CrRuTe3 (Pm) by r²SCAN+rVV10 → formation energy -0.36 eV per atom